First-principles data

Within r2SCAN, NaNi2O4 (P21/m) (remark: the magnetic order is undecided) is found to have a largest atomic moment of 0.81 μB, a magnetisation of 0.15 T and a lead of parallel spins over the best other order of 0.0 meV per magnetic atom.